ScHfIr$_2$ (space group Immm, no. 71); HSE06; average DOS within approximately ±0.4 eV of the Fermi level 0.300 states/eV per atom
Ag4Cu (space group R-3m); HSE12s; average DOS within approximately ±0.2 eV of the Fermi level 0.232 states/eV per atom
chalcopyrite copper aluminium disulphide, Mo incorporated on the Al sublattice, 1 in 8; DD-r2SCANH; computed widest gap in the density of states around E$_F$ 1.712 eV; computed energy separation between the highest filled and lowest empty states 1.712 eV; cell spin magnetic moment 1 μB; maximum atom-resolved spin moment 0.698 μB [observed: undoped CuAlS2 (chalcopyrite, I-42d): band gap 3.5 eV (direct)]
Mg$_2$Hf$_2$SbAs (space group Cmcm, no. 63); BLYP (remark: doubtful: it includes the strain energy of another functional's geometry); E$_{mix}$ (ref. MgHfSb and MgHfAs, both I4/mmm) 18.52 meV atom⁻¹